DFT results

* amorphous InGaZnO4 of low density (4.75 g/cm³), In atom (bonded to 5 O at 2.05 to 2.20 Å), defect-free, quenched sample 5: HSE06 on r2SCAN geometries (remark: such values missed their lab check, which had only other elements; a learned potential made the glass) ¹¹⁵In nuclear quadrupole coupling constant (C_Q) 239 MHz